Q: What does LDA (VWN) give for Be2Si2PAs3 (space group C2, #5)?
A: The theoretical largest energy gap near the Fermi level is 0.880 eV and the theoretical gap between the highest occupied and lowest unoccupied levels is 0.880 eV.